DFT results

Calculations on boron substituted for silicon at site 2 (next to 3 Ti and 3 Si) in atomic layer 1 of wide sample 4 of an amorphous Ti0.50Si0.50 contact on silicon with HSE06 with spin–orbit coupling yield a segregation energy E_seg from the bulk of -1.44 eV and a change in electron Schottky barrier height of 0.054 eV.